Formula	System	Method	CQ(⁶⁹Ga) [MHz]	Voronoi spin population of the atom [electrons]
wurtzite gallium nitride	Nb atom occupying a Ga lattice site, charge +1, spin 1/2, about C1 symmetry, nucleus: Ga with 4 N at 1.93 to 1.96 Å, 3.28 Å from the atom with the most spin, the lower in isotropic coupling's size of 2 such	PBEsol on HSE06 geometries	10.5	0.011